NiAl(110)/rock salt-structured ZrC(110) stack; r2SCAN+rVV10; spacing: 2.06 Å
TiAl(101)/Sr-terminated orthorhombic perovskite-structured SrHfO₃(010) stack; r2SCAN+rVV10; spacing: 2.34 Å
Ni(111)/ZrO₂(101) (tetragonal zirconia type) stack; r2SCAN+rVV10; spacing: 1.63 Å
Cu₃Au(111)/scheelite-structured SrMoO₄(001) stack; r2SCAN+rVV10; spacing: 2.17 Å
Ti(0001) on RuSi(110) (caesium chloride structure); r2SCAN+rVV10; spacing: 2.14 Å
Pd(001) on TaC(001) (rock salt structure); r2SCAN+rVV10; spacing: 2.18 Å
Ni(111)/Sr-terminated orthorhombic perovskite-structured SrHfO₃(010) stack; r2SCAN+rVV10; spacing: 2.37 Å
Cr(110) on O-ended PtCoO2(0001) (delafossite structure); r2SCAN+rVV10; spacing: 1.73 Å